{"compound": "Al3NiRu4Ge2", "space_group": "C2/m", "method": "r²SCAN+rVV10", "remark": "doubtful: it includes the strain energy of another functional's geometry", "formation enthalpy [eV atom⁻¹]": -0.57}
{"compound": "MgGa2SiN4", "space_group": "I-42m", "system": "Cd substituting for Ga, 1 in 10", "method": "PET-OMat-S (machine-learned potential)", "substitutional energy [eV]": 2.96}
{"compound": "AgRbH2Br4", "space_group": "I222", "method": "GGA-PBEsol", "remark": "without LO-TO splitting", "highest Γ-point phonon frequency [cm⁻¹]": 962}
{"compound": "Zr4Hf4CN", "space_group": "C2/m", "method": "GGA-PBEsol", "V/N [Å³/atom]": 18.3}
{"compound": "GaCdSbTe (11-20)", "space_group": "R3m", "system": "6.6 Å slab", "method": "HSE12s", "calculated E_g (direct) [eV]": 1.300}
{"compound": "PdRh2La2 (100)", "space_group": "Immm", "system": "9.1 Å slab", "method": "r²SCAN", "mean nearest-neighbor separation [angstrom]": 2.690, "slab thickness d between the centres of the outermost atoms [angstrom]": 7.286, "shortest interatomic distance d_min [angstrom]": 2.571}
{"compound": "CdPb2S3 (001)", "space_group": "Cmcm", "system": "11.7 Å slab", "method": "HSE", "ionization potential (IP) [eV]": 4.89}
{"compound": "Pd2Sc2Ge3 (110)", "space_group": "Cmcm", "system": "7.8 Å slab", "method": "MVS", "N(E) within ~0.2 eV of E_F [states/eV per atom]": 0.553}